orthorhombic GaBiSe$_4$ (Cmmm, No. 65) / TPSS / volume: 27.7 Å³/atom
monoclinic Al$_8$AsP$_3$Sb$_4$ (C2, No. 5) / PBE0-1/3 / theoretical band gap: 2.90 eV
KVCl6 (F-43m), +2% uniaxial strain along [111], other dimensions held / GGA-PBEsol / theoretical band gap: 0.72 eV
orthorhombic NaH$_2$PO$_4$ (Fdd2, No. 43) / r²SCAN / theoretical smallest direct gap: 6.516 eV
trigonal Ti$_5$TaSiC$_3$ (P3m1, No. 156) / revTPSS / reflectance at 589 nm: 51.41 % / refractive index at 589 nm: 3.153 / extinction coefficient at 589 nm: 2.951 / refractive index at 193 nm: 1.582 / extinction coefficient at 193 nm: 2.321
Fe3C2 (Cmcm) / rev-vdW-DF2 / net magnetic moment: 0.75 μB/atom
monoclinic MnCoPdAu$_6$ (Cm, No. 8) / r²SCAN / volume: 16.4 Å³/atom
monoclinic SbP (C2/m, No. 12), at 1 GPa / HSE / theoretical band gap: 0.00 eV
monoclinic Cd$_3$Zn$_2$STe$_4$ (Cm, No. 8), at 3 GPa / DD-RSH-CAM / theoretical band gap: 1.95 eV
Y4SnSbS2 (P2/m, no. 10), -2.4% biaxial strain in the (010) plane, other dimensions held / r²SCAN / density of states within about 0.2 eV of the Fermi level: 0.283 states/eV per atom / energy relative to the unstrained cell: 16.51 meV/atom / mean in-plane stress, positive in tension: -4.570 GPa
rhombohedral Hf$_2$MoMn$_3$ (R$\bar{3}$m, No. 166) / optB86b-vdW / net magnetic moment: 0.42 μB/atom
monoclinic MnPdSeS$_3$ (Cm, No. 8), +0.8% uniaxial strain along [010] / r2SCAN+rVV10 / longest distance from Pd to its first shell of neighbours: 2.497 Å / mean transverse strain: -0.441 %